Simulation summary

PBE predicts that Cu3Ga3Sn2 (P4mm) has a density of states within about 0.2 eV of the Fermi energy of 0.396 states/eV per atom. WC predicts that a 2D sheet of FeSe (in-plane εxx = εyy = +0.8%) (remark: doubtful) has a density of states within about 0.2 eV of the Fermi energy of 0.660 states/eV per atom.